DFT results

crystal	symmetry	system	functional	result
Sm3Ru4Ge13	Pm-3n	compare: mixture	LDA against the same mixture	energy above the competing phase assemblage in the local-density approximation 8 meV atom⁻¹
ErMgAg	P-62m, No. 189	(20-21) face	r2SCAN meta-GGA	E_surf 1.10 J/m^2
YPaO4	C2/m, No. 12	(001) face	r2SCAN meta-GGA	H2O adsorption energy -0.66 eV
CsPd2Sb	Pmmn	-	r²SCAN+rVV10	theoretical band gap E_g 0.00 eV
Ge4Se3S	P-1, No. 2	-	r²SCAN+rVV10	crystallographic density D_x 5.04 g/cm³; energy above the lowest-energy combination of other phases 31 meV atom⁻¹; cohesive energy (E_coh) 3.65 eV per atom
TiSb2	I4/mcm, No. 140	(101) face	r2SCAN meta-GGA	E_surf 0.94 J/m^2
RbSc13Ti6S32	P-1, No. 2	-	r²SCAN+rVV10	volume per atom 22.2 A^3/atom
SrCd2As2	P-3m1, No. 164	-	r²SCAN+rVV10	shear modulus G 32 GPa; modulus of elasticity 81 GPa
BaCdSe2	Pnma, No. 62	(101) face	r2SCAN meta-GGA	ionization energy 4.77 eV
Ca2Si5N8	Pmn21, No. 31	-	HSE06 hybrid DFT	theoretical smallest direct gap 4.32 eV; crystallographic density D_x 3.12 g/cm³; energy above the lowest-energy combination of other phases 37 meV atom⁻¹
pyrite IrO2	-	(210) face	r2SCAN meta-GGA	E_surf 2.21 J/m^2
CaZnO2	Pnma, No. 62	(102) face	r2SCAN meta-GGA	E_surf 1.20 J/m^2